hexagonal NaNbB4 (space group P6/mmm) by r²SCAN -> formation enthalpy -0.4 eV per atom
cubic MgZrRuPt (space group F-43m) by r²SCAN -> absorption cross section per unit volume of a small sphere in water from 400 to 700 nm 14 μm²/μm³, absorption cross section per unit volume of a small sphere in water from 700 to 1350 nm 5.2 μm²/μm³
monoclinic K4Co(PO4)2 (space group C2/m) by r²SCAN+U -> 300 K effective density of valence-band states N_V 3.7e+20 per cm³, spacing between the uppermost valence band and the next one of like spin 0.29 eV, energy separation between the spin-up and spin-down valence-band maxima 0.02 eV
tetragonal MgNb4Ru5 (space group P4/mmm) by r²SCAN -> V/N 16 Å^3/atom
rhombohedral Am2Zr7O16 (space group R-3) by r²SCAN shifted to the HSE06 gap -> refractive index at 589 nm (E ⊥ c) 2.09, real part of the refractive index for E ∥ c at 589 nm 2.63
orthorhombic Rb2LiVSe4 (space group Fddd) by r²SCAN+rVV10 -> V/N 30 Å^3/atom
tetragonal ZrNb2Ga2 (space group P4/mbm) by r²SCAN -> bulk modulus B_0 155 GPa
orthorhombic Sc2Ni3Ge4 (space group Cmce) by r²SCAN -> calculated bandgap 0.0 eV